Computed values

amorphous In-Ga-Zn-O (In:Ga:Zn = 1:3:6), Zn atom (bonded to 4 O; 3.97 Å from the defect) at interstitial H (charge +1; as a hydroxyl; nearest metals Zn at 2.5 Å, Zn at 2.5 Å, Zn at 2.6 Å, Ga at 3.1 Å and In at 3.6 Å) / LAK on r2SCAN geometries (remark: such values missed their lab check; a learned potential made the glass; includes a lasting rearrangement of the glass) / quadrupole coupling C_Q of ⁶⁷Zn 25.1 MHz